First-principles data

- PbRbCl₃ (#63): r2SCAN+rVV10 density 4.27 g/cm³, energy above competing phases 21 meV/atom, cohesive energy 3.37 eV/atom
- ZnPd₃Ca₂ (#166): PBEsol density 7.07 g/cm³, states at Fermi level 0.31 per eV per atom
- SnS (#40): vdW-DF3-opt2 density 5.20 g/cm³, energy above competing phases 13 meV/atom [experiment: SnS (herzenbergite, Pnma): density = 5.2 g/cm³ (from X-ray cell)]
- AgAlTi2S6 (P-31m): r2SCAN density 3.51 g/cm³, energy above competing phases 64 meV/atom, cohesive energy 4.56 eV/atom
- AlCoY₂O₆ (#148): r2SCAN+U density 5.91 g/cm³
- Ta₂PbO₆ (#162): r2SCAN+rVV10 density 8.57 g/cm³, energy above competing phases 44 meV/atom, cohesive energy 6.86 eV/atom
- Th₂MgN₂S₂ (#166): r2SCAN density 7.18 g/cm³, energy above competing phases 21 meV/atom, cohesive energy 6.23 eV/atom
- CsP₂ (#11): r2SCAN+rVV10 density 2.96 g/cm³, energy above competing phases 80 meV/atom, cohesive energy 3.12 eV/atom, states at Fermi level 0.20 per eV per atom